First-principles data

formula & space group & case & functional & remark & result \\
\hline
Pb2AgCsI6 & P4/mmm & - & DFT (LDA) & - & hole conductivity effective mass (directional harmonic mean) 0.760 m_0 \\
ordered Zr0.5Hf0.5O2 & P21212 & - & DFT-PBE & doubtful & hole conductivity effective mass (directional harmonic mean) 2.404 m_0 \\
ruthenium tetroxide & C2/c & - & r2SCAN+D3(BJ) & doubtful & hole conductivity effective mass (directional harmonic mean) 4.444 m_0 \\
LiScO2 & P63/mmc & - & DFT (LDA) & - & hole conductivity effective mass (directional harmonic mean) 1.103 m_0 \\
Zr2LaNaO6 & I-42m & ε_biax = +3% in the (001) plane, all other strains zero & DFT-PBE & - & hole conductivity effective mass (directional harmonic mean) 1.415 m_0; ΔE vs. the undeformed cell 22.68 meV atom⁻¹; average in-plane stress (tensile positive) 8.550 GPa \\
PtZnO3 & Cmcm & under 2 GPa & RPBE & doubtful & hole conductivity effective mass (directional harmonic mean) 1.467 m_0 \\
SnSi4C5 & P3m1 & - & GFN1-xTB (tight binding) & - & hole conductivity effective mass (directional harmonic mean) 1.168 m_0 \\
ordered Cd0.75Hg0.25S0.5Se0.5 & Pm & - & DFT-PBE & doubtful: the gap is so narrow that the bands may be inverted & hole conductivity effective mass (directional harmonic mean) 0.114 m_0 \\
BaSrZr2O6 & Amm2 & -2.4% uniaxial strain along [001] & AM05 & - & hole conductivity effective mass (directional harmonic mean) 1.216 m_0 \\
ordered W0.5Mo0.5SeTe & Cm & under uniaxial strain of +1.2% in the [010] direction & rev-vdW-DF2 & - & hole conductivity effective mass (directional harmonic mean) 1.372 m_0; ΔE vs. the undeformed cell 1.375 meV atom⁻¹; applied uniaxial stress (σ > 0 for tension) 1.627 GPa \\
emplectite (BiCuS2) & - & - & DFT-PBE & - & hole conductivity effective mass (directional harmonic mean) 4.979 m_0 \\
In2SeS & P-3m1 & +1% biaxial strain in the (0001) plane, other dimensions held & PBEsol+D3(BJ) & - & hole conductivity effective mass (directional harmonic mean) 0.134 m_0; ΔE vs. the undeformed cell 1.929 meV atom⁻¹; average in-plane stress (tensile positive) 0.963 GPa \\
Mo2K3O7I & P63/mmc & cell parameters taken from K3Mo2O7Br & TPSS & - & hole conductivity effective mass (directional harmonic mean) 5.160 m_0 \\
In4GaAlP6 & Cm & - & DFT-r2SCAN & - & hole conductivity effective mass (directional harmonic mean) 0.221 m_0 \\
ordered ZrGe0.5Si0.5O4 & I-4 & - & DFT-PBEsol & - & hole conductivity effective mass (directional harmonic mean) 1.540 m_0 \\
GaBiS3 & R3c & under 0.5 GPa & DFT-PBE & - & hole conductivity effective mass (directional harmonic mean) 0.501 m_0 \\
α-silicon nitride & P31c & -0.5% (11-20) biaxial strain & GFN1-xTB (tight binding) & doubtful & hole conductivity effective mass (directional harmonic mean) 2.453 m_0 \\
Pb4SSeTe2 & Pm & - & DFT-r2SCAN & doubtful & hole conductivity effective mass (directional harmonic mean) 0.305 m_0 \\
ordered Cd0.25Mg0.75S0.75Se0.25 & P3m1 & - & DFT-PBEsol & - & hole conductivity effective mass (directional harmonic mean) 0.576 m_0; polycrystalline shear modulus in the Voigt-Reuss-Hill approximation 17.00 GPa; Young's modulus E in the Hill approximation 46.34 GPa; stiffness matrix element C11 80.88 GPa; stiffness matrix element C12 48.43 GPa \\
Sc3AlO6 & R-3 & on the lattice of AlIn3O6 & DFT (LDA) & doubtful & hole conductivity effective mass (directional harmonic mean) 2.826 m_0 \\
ordered MoS1.5Se0.25Te0.25 & Pm & under 4 GPa & PBE+D3(BJ) & doubtful: the gap is so narrow that the bands may be inverted & hole conductivity effective mass (directional harmonic mean) 0.704 m_0 \\
ordered Sn0.375Si0.625 & P-43m & under 2 GPa & DFT-r2SCAN & - & hole conductivity effective mass (directional harmonic mean) 0.175 m_0 \\
aluminum antimonate & P3121 & - & DFT-PBE & doubtful & hole conductivity effective mass (directional harmonic mean) 5.958 m_0 \\
lithium gallate & Pna21 & +1% (010) biaxial strain & mBJ & - & hole conductivity effective mass (directional harmonic mean) 1.652 m_0 \\